hybrid DFT (HSE06) predicts that the Si<sub>0.5</sub>Ge<sub>0.5</sub>/Si(110) heterojunction with Sn on an interfacial Ge or Si site (1.19·10¹⁴ at./cm²) (remark: the alloy is an ordered stand-in) has an impurity energy at the interface relative to the Si interior of -0.01 eV, a ΔE<sub>seg</sub> (Si<sub>0.5</sub>Ge<sub>0.5</sub> bulk → interface) of -0.02 eV, a solute partitioning energy from silicon into Si<sub>0.5</sub>Ge<sub>0.5</sub> of 0.01 eV and a shift in band alignment of Si<sub>0.5</sub>Ge<sub>0.5</sub> with respect to silicon of -0.01 eV. DFT (r2SCAN) predicts that Se in place of N at the interface of Pt(001) on GaN(0001) (1.42×10¹⁴ per cm²) (remark: the reference site may not be converged; a lone dopant may differ; an idealized interface; this method failed its lab check on Si and Ge) has a ΔE<sub>seg</sub> (GaN bulk → interface) of -2.23 eV. DFT (r2SCAN) gives selenium replacing silicon at the interface between NiSi(010) and Si(001) (1.69·10¹⁴ at./cm²) (remark: a lone dopant may differ; an idealized interface; this method failed its lab check) an impurity energy at the interface relative to the Si interior of -1.39 eV, a ΔE<sub>seg</sub> (NiSi bulk → interface) of -1.40 eV, a solute partitioning energy from silicon into NiSi of 0.01 eV and a change in electron barrier height upon doping of -0.24 eV. hybrid DFT (HSE06) gives Sb in place of Si at the interface of CoSi2(001) on Si(001), with half a plane of Co (1.69×10¹⁴ per cm²) (remark: the contact is strongly strained; the reference site may not be converged; an idealized interface; the same calculation in r2SCAN failed its lab check) an impurity energy at the interface relative to the Si interior of -1.03 eV, a ΔE<sub>seg</sub> (CoSi<sub>2</sub> bulk → interface) of -1.18 eV and a solute partitioning energy from silicon into CoSi<sub>2</sub> of 0.16 eV. DFT (r2SCAN) gives interstitial F at the TiN(111)/4H-SiC(0001) interface (3.05·10¹⁴ at./cm²) (remark: the contact is strongly strained; the reference site may not be converged; an idealized interface; this method failed its lab check on Si and Ge) an energy change on moving the dopant from bulk 4H-SiC to the interface of -1.67 eV, a ΔE<sub>seg</sub> (TiN bulk → interface) of -1.18 eV and a ΔE<sub>part</sub> (4H-SiC → TiN) of -0.49 eV. DFT (r2SCAN) predicts that P substituting for Si at the NiSi<sub>2</sub>(001)/Si(001) interface (1.69·10¹⁴ at./cm²) (remark: an idealized interface; this method failed its lab check) has an impurity energy at the interface relative to the Si interior of -0.30 eV, a ΔE<sub>seg</sub> (NiSi<sub>2</sub> bulk → interface) of -0.66 eV and a solute partitioning energy from silicon into NiSi<sub>2</sub> of 0.36 eV. DFT (r2SCAN) gives Na as an interstitial at the interface of β-Si3N4 on Si(111) (1.95×10¹⁴ per cm²) (remark: another sort of site lies lower; an idealized interface; this method failed its lab check) an impurity energy at the interface relative to the Si interior of -2.02 eV and an electron potential energy step due to the dopant, Si<sub>3</sub>N<sub>4</sub> side minus Si side of -0.28 eV. hybrid DFT (HSE06) gives bismuth sitting on arsenic or phosphorus sites where the In<sub>0.5</sub>Ga<sub>0.5</sub>P layer meets the underlying GaAs(001) (1.56·10¹⁴ at./cm²) a ΔE<sub>seg</sub> (GaAs bulk → interface) of 0.00 eV, a ΔE<sub>seg</sub> (In<sub>0.5</sub>Ga<sub>0.5</sub>P bulk → interface) of -0.14 eV, a dopant energy in bulk In<sub>0.5</sub>Ga<sub>0.5</sub>P relative to bulk GaAs of 0.14 eV and a change in band lineup (In<sub>0.5</sub>Ga<sub>0.5</sub>P minus GaAs) of 0.00 eV. hybrid DFT (HSE06) gives Pt in place of Au at the interface of Au(001) on InP(001) (1.43×10¹⁴ per cm²) (remark: an idealized interface; the same calculation in r2SCAN failed its lab check on Si and Ge) an impurity energy at the interface relative to the Au interior of -0.31 eV and a change in electron barrier height upon doping of 0.04 eV. DFT (r2SCAN) predicts that Mo substituting for Ni at the NiSi<sub>0.5</sub>Ge<sub>0.5</sub>(10-1)/Si<sub>0.5</sub>Ge<sub>0.5</sub>(111) interface (0.94·10¹⁴ at./cm²) (remark: an idealized interface; this method failed its lab check) has a ΔE<sub>seg</sub> (NiSi<sub>0.5</sub>Ge<sub>0.5</sub> bulk → interface) of -0.95 eV and a change in electron barrier height upon doping of 0.11 eV. DFT (r2SCAN) predicts that Al substituting for Si at the NiSi<sub>2</sub>(110)/Si(110) interface (0.8·10¹⁴ at./cm²) (remark: the reference site may not be converged; an idealized interface; this method failed its lab check) has an impurity energy at the interface relative to the Si interior of -1.87 eV and a ΔE<sub>seg</sub> (NiSi<sub>2</sub> bulk → interface) of 0.02 eV. DFT (r2SCAN) predicts that H interstitial at the interface between C49-TiSi<sub>2</sub>(010) and Si<sub>0.5</sub>Ge<sub>0.5</sub>(001) (1.62·10¹⁴ at./cm²) (remark: an idealized interface; this method failed its lab check) has a ΔE<sub>seg</sub> (Si<sub>0.5</sub>Ge<sub>0.5</sub> bulk → interface) of -1.75 eV, a dopant segregation energy, C49-TiSi<sub>2</sub> bulk to interface of -1.05 eV, a dopant transfer energy from bulk Si<sub>0.5</sub>Ge<sub>0.5</sub> to bulk C49-TiSi<sub>2</sub> of -0.70 eV and a change in electron barrier height upon doping of 0.01 eV. DFT (r2SCAN) gives phosphorus replacing silicon at the interface between NiSi(010) and Si(001) (0.84·10¹⁴ at./cm²) (remark: an idealized interface; this method failed its lab check) an impurity energy at the interface relative to the Si interior of -0.71 eV, a ΔE<sub>seg</sub> (NiSi bulk → interface) of -0.63 eV and a change in electron barrier height upon doping of -0.03 eV. DFT (r2SCAN) gives F as an interstitial at the interface of TiSi(101) on Si(001) (1.69×10¹⁴ per cm²) (remark: another sort of site lies lower; an idealized interface; this method failed its lab check) an impurity energy at the interface relative to the Si interior of -1.35 eV, a ΔE<sub>seg</sub> (TiSi bulk → interface) of -1.92 eV, a solute partitioning energy from silicon into TiSi of 0.58 eV and a change in electron barrier height upon doping of 0.02 eV. hybrid DFT (HSE06) gives Pt_Ni at the A-type NiSi<sub>2</sub>(111)/Si(111) interface (1.95·10¹⁴ at./cm²) (remark: an idealized interface; the same calculation in r2SCAN failed its lab check) a ΔE<sub>seg</sub> (NiSi<sub>2</sub> bulk → interface) of -0.12 eV and a change in electron barrier height upon doping of 0.00 eV. DFT (r2SCAN) predicts that Cl as an interstitial at the interface of Si on Si0.75Ge0.25(001) (0.83×10¹⁴ per cm²) (remark: the alloy is an ordered stand-in) has a ΔE<sub>seg</sub> (Si<sub>0.75</sub>Ge<sub>0.25</sub> bulk → interface) of -0.04 eV and an impurity energy at the interface relative to the Si interior of -0.06 eV. DFT (r2SCAN) gives substitutional Ti on the Mo site at the MoSi<sub>2</sub>(110)/Si(001) interface (0.56·10¹⁴ at./cm²) (remark: another sort of site lies lower; an idealized interface; this method failed its lab check) a ΔE<sub>seg</sub> (MoSi<sub>2</sub> bulk → interface) of -0.33 eV and a change in electron barrier height upon doping of -0.02 eV. hybrid DFT (HSE06) predicts that H as an interstitial at the interface of Al0.25Ga0.75As on GaAs(001) (1.56×10¹⁴ per cm²) has a ΔE<sub>seg</sub> (GaAs bulk → interface) of -0.05 eV, a ΔE<sub>seg</sub> (Al<sub>0.25</sub>Ga<sub>0.75</sub>As bulk → interface) of 0.00 eV and a dopant energy in bulk Al<sub>0.25</sub>Ga<sub>0.75</sub>As relative to bulk GaAs of -0.05 eV. hybrid DFT (HSE06) gives boron replacing silicon at the interface between NiSi(212) and Si(001) (1.69·10¹⁴ at./cm²) (remark: the contact is strongly strained; an idealized interface; the same calculation in r2SCAN failed its lab check) an impurity energy at the interface relative to the Si interior of -0.66 eV, a ΔE<sub>seg</sub> (NiSi bulk → interface) of -1.11 eV and a solute partitioning energy from silicon into NiSi of 0.45 eV. DFT (r2SCAN) predicts that arsenic replacing silicon at the interface between MoSi<sub>2</sub>(110) and Si(001) (1.12·10¹⁴ at./cm²) (remark: the reference site may not be converged; an idealized interface; this method failed its lab check) has an impurity energy at the interface relative to the Si interior of -0.92 eV, a ΔE<sub>seg</sub> (MoSi<sub>2</sub> bulk → interface) of -1.47 eV and a solute partitioning energy from silicon into MoSi<sub>2</sub> of 0.55 eV. DFT (r2SCAN) gives the Si<sub>0.5</sub>Ge<sub>0.5</sub>/Si(111) heterojunction with Te on an interfacial Ge or Si site (1.95·10¹⁴ at./cm²) (remark: the alloy is an ordered stand-in) an impurity energy at the interface relative to the Si interior of -0.04 eV, a ΔE<sub>seg</sub> (Si<sub>0.5</sub>Ge<sub>0.5</sub> bulk → interface) of -0.13 eV and a solute partitioning energy from silicon into Si<sub>0.5</sub>Ge<sub>0.5</sub> of 0.08 eV. hybrid DFT (HSE06) gives the Si<sub>0.5</sub>Ge<sub>0.5</sub>/Si(110) heterojunction with Sb on an interfacial Ge or Si site (1.19·10¹⁴ at./cm²) (remark: the alloy is an ordered stand-in) an impurity energy at the interface relative to the Si interior of 0.02 eV, a ΔE<sub>seg</sub> (Si<sub>0.5</sub>Ge<sub>0.5</sub> bulk → interface) of -0.01 eV and a solute partitioning energy from silicon into Si<sub>0.5</sub>Ge<sub>0.5</sub> of 0.02 eV. DFT (r2SCAN) predicts that C54-TiSi<sub>2</sub>(010)/Si(001) interface with Co substituted for Ti (0.67·10¹⁴ at./cm²) (remark: another sort of site lies lower; the contact is strongly strained; an idealized interface; this method failed its lab check) has an E<sub>seg</sub> (bulk C54-TiSi<sub>2</sub> → interface) of -1.27 eV. hybrid DFT (HSE06) gives molybdenum substitution for cobalt at the CoSi<sub>2</sub>(001)/Si<sub>0.5</sub>Ge<sub>0.5</sub>(001) interface (1.62·10¹⁴ at./cm²) (remark: the contact is strongly strained; a lone dopant may differ; an idealized interface; the same calculation in r2SCAN failed its lab check) a ΔE<sub>seg</sub> (CoSi<sub>2</sub> bulk → interface) of -0.18 eV.